monoclinic CoPdPt2Cu10 (Pm) by DFT-r2SCAN => net moment 0.14 μB/atom
ScV2Ga4 (I4/mmm) by HSE12 => density of states within about 0.4 eV of the Fermi level 0.314 states/eV per atom
cubic Ni7Si (Fm-3m), In replacing Si (In_Si), 1 in 4 by DFT-r2SCAN => density of states within about 0.4 eV of the Fermi level 0.946 states/eV per atom, net spin moment of the cell 15.16 μB, largest spin moment on one atom 0.852 μB
tetragonal Fe6Co4PtNi (P4mm) by DFT-r2SCAN => energy of formation -0.20 eV/atom